First-principles data

We ran PBEsol on a neutral Ga vacancy (site 1 of 5) in Ga7AlP8 [Pm] (32-atom cell) (remark: doubtful) and found that its net spin moment of the cell is 0.266 μB and its largest spin moment on one atom is 0.065 μB.
We ran PBEsol on In3GaAl2As2P4 [No. 8] and found that its volume is 23.6 Å³ per atom.
When a nanosheet of Ga2Te5 [No. 12] (layer number N = 1) is calculated with HISS, the electron affinity is 3.80 eV.
When YLuO3 [R-3] is calculated with MACE-MPA-0 (machine-learned potential) (remark: without LO-TO splitting), the top optical phonon is 577 cm⁻¹.
When MnPt7Ge2(100) [No. 139] (film 5.9 angstroms in thickness) is calculated with PBEsol, the theoretical band gap is 0.00 eV.
We ran LDA on an As-for-Se substitution (AsSe) (site 2 of 5) in Zr2Sn2S3Se5 [No. 156] (substituted fraction x = 1/20) (remark: doubtful: it includes the strain energy of another functional's geometry) and found that its substitution energy is 1.91 eV.
We ran r2SCAN on the (001) surface of Pt2Ni5 [C2/m] (17.0 Å film) and found that its work function is 4.33 eV.
We ran HSE06 on Ni3Si4(010) [No. 12] (film 3.6 angstroms in thickness) (remark: doubtful: it includes the strain energy of another functional's geometry) and found that its surface energy is 1.55 J/m².
When KNi2Sb2P2(100) [No. 71] (film 12.6 angstroms in thickness) is calculated with LDA, the density of states within about 0.2 eV of the Fermi level is 0.530 states/eV per atom.
We ran r2SCAN+D4 on a Se-for-O substitution (SeO) in Bi2CuO4 [No. 130] (substituted fraction x = 1/16) (remark: not the ground state; doubtful: it includes the strain energy of another functional's geometry) and found that its substitution energy is 3.08 eV.
We ran r2SCAN on Ag2In(001) [No. 63] (film 4.8 angstroms in thickness) and found that its mean distance to the nearest neighbour is 2.932 Å, its distance between the film's outermost nuclei is 2.744 Å and its shortest distance between two atoms is 2.896 Å.
We ran r2SCAN+D4 on Se substituting for P in K3BP2 [C2/c] (1 in 8) and found that its net spin moment of the cell is 1 μB and its largest spin moment on one atom is 0.227 μB.